{"formula": "gaseous [GaH3]2", "case": "name: gallium trihydride dimer", "xc": "ωB97X-D3(BJ)", "interatomic distance d(Ga-Ga) [Å]": 2.565, "shortest Ga–H interatomic distance [Å]": 1.551}